Computed values

r2SCAN meta-GGA predicts that an O atom (bonded to 3 Zn; to 4 Zn without the defect; 1.69 Å from the defect) at interstitial H (charge +1; as a hydroxyl; nearest metals Zn at 2.5 Å, Zn at 2.6 Å, Zn at 2.6 Å, Zn at 2.7 Å and Zn at 2.7 Å) in amorphous gallium zinc oxide with an atomic Ga:Zn ratio of 1:5 (remark: such values missed their lab check; a learned potential made the glass; includes a lasting rearrangement of the glass) has a quadrupole coupling C_Q of ¹⁷O of -2.89 MHz and a field-gradient asymmetry η of 0.70.
LAK on r2SCAN geometries gives an O atom (bonded to 4 In; 3.09 Å from the defect) (the lower in coupling of 2 such) at an O vacancy holding two H (charge +2; as one H on metal and a hydroxyl; the missing O was bonded to 2 In and 1 Ga; nearest metals Ga at 1.8 Å, In at 2.0 Å, In at 2.3 Å, In at 3.2 Å and In at 3.5 Å) in a-In–Ga–Zn–O with cation ratio In:Ga:Zn = 10:1:1 (remark: such values missed their lab check; a learned potential made the glass) a quadrupole coupling C_Q of ¹⁷O of -1.60 MHz.
LAK on r2SCAN geometries gives an O atom (bonded to 1 In and 3 Zn; 3.19 Å from the defect) at interstitial H (charge -1; as a hydroxyl; nearest metals In at 2.4 Å, In at 2.6 Å, Zn at 2.7 Å, Zn at 2.7 Å and In at 2.8 Å) in amorphous indium zinc oxide with an atomic In:Zn ratio of 2:1 (remark: such values missed their lab check; a learned potential made the glass; it may ionize in a larger cell; metals trap two of the electrons, and in HSE06 such forms are almost never as stable as charge +1) a quadrupole coupling C_Q of ¹⁷O of 1.36 MHz.
LAK on r2SCAN geometries predicts that an O atom (bonded to 2 Ga and 1 Zn; 3.00 Å from the defect) at an O vacancy (charge 0; the missing O was bonded to 3 Ga; nearest metals Ga at 1.4 Å, Ga at 2.2 Å, Ga at 2.8 Å, Zn at 3.3 Å and Ga at 3.3 Å) in amorphous gallium zinc oxide with an atomic Ga:Zn ratio of 2:1 (remark: such values missed their lab check; a learned potential made the glass) has a quadrupole coupling C_Q of ¹⁷O of 3.44 MHz.
HSE06 on r2SCAN geometries gives an O atom (bonded to 3 Ga; to 3 Ga and 1 Zn without the defect; 3.18 Å from the defect) at interstitial H (charge -1; as a hydroxyl; nearest metals Ga at 2.4 Å, Ga at 2.5 Å, Ga at 2.6 Å, Ga at 3.1 Å and Ga at 3.2 Å) in amorphous gallium zinc oxide with an atomic Ga:Zn ratio of 5:1 (remark: such values missed their lab check; a learned potential made the glass; metals trap two of the electrons; includes a lasting rearrangement of the glass) a quadrupole coupling C_Q of ¹⁷O of 4.68 MHz.
HSE06 on r2SCAN geometries gives an O atom (bonded to 2 In and 1 Ga; 3.67 Å from the defect) at interstitial H (charge -1; as a hydroxyl; nearest metals Ga at 2.4 Å, In at 2.7 Å, In at 2.8 Å, Ga at 3.0 Å and Ga at 3.1 Å) in amorphous indium gallium oxide with an atomic In:Ga ratio of 1:1 (remark: such values missed their lab check; a learned potential made the glass; it may ionize in a larger cell; metals trap two of the electrons, and in HSE06 such forms are almost never as stable as charge +1) a quadrupole coupling C_Q of ¹⁷O of 4.31 MHz.
r2SCAN with semicore states gives an O atom (bonded to 1 Ga and 3 Zn at 1.88 to 2.05 Å) in amorphous gallium zinc oxide with an atomic Ga:Zn ratio of 1:2 (quenched sample no. 4, free of defects) (remark: such values missed their lab check; a learned potential made the glass) a quadrupole coupling C_Q of ¹⁷O of 1.80 MHz.
HSE06 on r2SCAN geometries gives an O atom (bonded to 1 In and 3 Zn; 3.96 Å from the defect) at interstitial H (charge +1; as a hydroxyl; nearest metals Zn at 2.4 Å, Zn at 2.5 Å, Zn at 2.6 Å, In at 2.7 Å and Zn at 3.0 Å) in amorphous indium zinc oxide with an atomic In:Zn ratio of 1:2 (remark: such values missed their lab check; a learned potential made the glass) a quadrupole coupling C_Q of ¹⁷O of 2.67 MHz.